Simulation summary

Ag1 Hg1 Sc2 in Fm$\bar{3}$m / a learned potential, harmonic, on a structure that the potential relaxed and DFT didn't / lowest zone-center optical phonon frequency (MLIP, imaginary shown as negative): 63 1/cm / MLIP highest zone-center phonon frequency without the non-analytical correction: 208 1/cm / lowest phonon frequency at cell-doubling wavevectors from a machine-learning potential (negative if imaginary): -14 1/cm / most negative phonon frequency (MLIP, 0 if no imaginary modes): -14 1/cm / highest phonon frequency from a machine-learned interatomic potential: 232 1/cm
Lu5 Sb1 Te5 in C2/m / a learned potential, harmonic, on a structure that the potential relaxed and DFT didn't / lowest zone-center optical phonon frequency (MLIP, imaginary shown as negative): 45 1/cm / MLIP highest zone-center phonon frequency without the non-analytical correction: 172 1/cm / lowest phonon frequency at cell-doubling wavevectors from a machine-learning potential (negative if imaginary): 28 1/cm / most negative phonon frequency (MLIP, 0 if no imaginary modes): 0 1/cm / highest phonon frequency from a machine-learned interatomic potential: 172 1/cm / ⟨ω$_{ph}$⟩ (ML potential): 105 1/cm
Ge1 La2 Pt1 in Amm2 / a learned potential, harmonic, on a structure that the potential relaxed and DFT didn't / lowest zone-center optical phonon frequency (MLIP, imaginary shown as negative): 72 1/cm / MLIP highest zone-center phonon frequency without the non-analytical correction: 160 1/cm / lowest phonon frequency at cell-doubling wavevectors from a machine-learning potential (negative if imaginary): 45 1/cm / most negative phonon frequency (MLIP, 0 if no imaginary modes): 0 1/cm / highest phonon frequency from a machine-learned interatomic potential: 176 1/cm / ⟨ω$_{ph}$⟩ (ML potential): 104 1/cm
Y2C in R-3m, element: C / a learned potential, harmonic, on a structure that the potential relaxed and DFT didn't / lowest zone-center optical phonon frequency (MLIP, imaginary shown as negative): 137 1/cm / MLIP highest zone-center phonon frequency without the non-analytical correction: 409 1/cm / lowest phonon frequency at cell-doubling wavevectors from a machine-learning potential (negative if imaginary): 34 1/cm / most negative phonon frequency (MLIP, 0 if no imaginary modes): 0 1/cm / highest phonon frequency from a machine-learned interatomic potential: 518 1/cm / ⟨ω$_{ph}$⟩ (ML potential): 233 1/cm
Y3HgSe2 in Immm / a learned potential, harmonic, on a structure that the potential relaxed and DFT didn't / lowest zone-center optical phonon frequency (MLIP, imaginary shown as negative): 71 1/cm / MLIP highest zone-center phonon frequency without the non-analytical correction: 199 1/cm / lowest phonon frequency at cell-doubling wavevectors from a machine-learning potential (negative if imaginary): 38 1/cm / most negative phonon frequency (MLIP, 0 if no imaginary modes): 0 1/cm / highest phonon frequency from a machine-learned interatomic potential: 200 1/cm / ⟨ω$_{ph}$⟩ (ML potential): 135 1/cm
ordered Sr$_{0.8}$Ca$_{0.2}$O in R$\bar{3}$m / a learned potential, harmonic, on a structure that the potential relaxed and DFT didn't / lowest zone-center optical phonon frequency (MLIP, imaginary shown as negative): 73 1/cm / MLIP highest zone-center phonon frequency without the non-analytical correction: 497 1/cm / lowest phonon frequency at cell-doubling wavevectors from a machine-learning potential (negative if imaginary): 40 1/cm / most negative phonon frequency (MLIP, 0 if no imaginary modes): 0 1/cm / highest phonon frequency from a machine-learned interatomic potential: 536 1/cm / ⟨ω$_{ph}$⟩ (ML potential): 241 1/cm
B1 Pd3 in Pnma / a learned potential, harmonic, on a structure that the potential relaxed and DFT didn't / lowest zone-center optical phonon frequency (MLIP, imaginary shown as negative): 70 1/cm / MLIP highest zone-center phonon frequency without the non-analytical correction: 550 1/cm / lowest phonon frequency at cell-doubling wavevectors from a machine-learning potential (negative if imaginary): 44 1/cm / most negative phonon frequency (MLIP, 0 if no imaginary modes): 0 1/cm / highest phonon frequency from a machine-learned interatomic potential: 550 1/cm / ⟨ω$_{ph}$⟩ (ML potential): 217 1/cm
Ba1 Ge3 Ni5 in Cmcm / a learned potential, harmonic, on a structure that the potential relaxed and DFT didn't / lowest zone-center optical phonon frequency (MLIP, imaginary shown as negative): 51 1/cm / MLIP highest zone-center phonon frequency without the non-analytical correction: 299 1/cm / lowest phonon frequency at cell-doubling wavevectors from a machine-learning potential (negative if imaginary): 28 1/cm / most negative phonon frequency (MLIP, 0 if no imaginary modes): 0 1/cm / highest phonon frequency from a machine-learned interatomic potential: 319 1/cm / ⟨ω$_{ph}$⟩ (ML potential): 175 1/cm
As2 Ba2 O7 in P$\bar{1}$ / a learned potential, harmonic, on a structure that the potential relaxed and DFT didn't / lowest zone-center optical phonon frequency (MLIP, imaginary shown as negative): 32 1/cm / MLIP highest zone-center phonon frequency without the non-analytical correction: 927 1/cm / lowest phonon frequency at cell-doubling wavevectors from a machine-learning potential (negative if imaginary): 22 1/cm / most negative phonon frequency (MLIP, 0 if no imaginary modes): 0 1/cm / highest phonon frequency from a machine-learned interatomic potential: 952 1/cm / ⟨ω$_{ph}$⟩ (ML potential): 363 1/cm
Mn3 Ni2 O8 in Pmn2$_1$ / a learned potential, harmonic, on a structure that the potential relaxed and DFT didn't / lowest zone-center optical phonon frequency (MLIP, imaginary shown as negative): 66 1/cm / MLIP highest zone-center phonon frequency without the non-analytical correction: 722 1/cm / lowest phonon frequency at cell-doubling wavevectors from a machine-learning potential (negative if imaginary): 44 1/cm / most negative phonon frequency (MLIP, 0 if no imaginary modes): 0 1/cm / highest phonon frequency from a machine-learned interatomic potential: 729 1/cm / ⟨ω$_{ph}$⟩ (ML potential): 411 1/cm
Ag2 O3 Si1 in Cmc2$_1$ / a learned potential, harmonic, on a structure that the potential relaxed and DFT didn't / lowest zone-center optical phonon frequency (MLIP, imaginary shown as negative): 39 1/cm / MLIP highest zone-center phonon frequency without the non-analytical correction: 1005 1/cm / lowest phonon frequency at cell-doubling wavevectors from a machine-learning potential (negative if imaginary): 24 1/cm / most negative phonon frequency (MLIP, 0 if no imaginary modes): 0 1/cm / highest phonon frequency from a machine-learned interatomic potential: 1050 1/cm / ⟨ω$_{ph}$⟩ (ML potential): 360 1/cm
Ag1 Ca1 Si2 in Cmcm / a learned potential, harmonic, on a structure that the potential relaxed and DFT didn't / lowest zone-center optical phonon frequency (MLIP, imaginary shown as negative): 92 1/cm / MLIP highest zone-center phonon frequency without the non-analytical correction: 448 1/cm / lowest phonon frequency at cell-doubling wavevectors from a machine-learning potential (negative if imaginary): 44 1/cm / most negative phonon frequency (MLIP, 0 if no imaginary modes): 0 1/cm / highest phonon frequency from a machine-learned interatomic potential: 451 1/cm / ⟨ω$_{ph}$⟩ (ML potential): 196 1/cm
Cu2 Mo1 O5 in C2/m / a learned potential, harmonic, on a structure that the potential relaxed and DFT didn't / lowest zone-center optical phonon frequency (MLIP, imaginary shown as negative): 66 1/cm / MLIP highest zone-center phonon frequency without the non-analytical correction: 960 1/cm / lowest phonon frequency at cell-doubling wavevectors from a machine-learning potential (negative if imaginary): 20 1/cm / most negative phonon frequency (MLIP, 0 if no imaginary modes): 0 1/cm / highest phonon frequency from a machine-learned interatomic potential: 996 1/cm / ⟨ω$_{ph}$⟩ (ML potential): 362 1/cm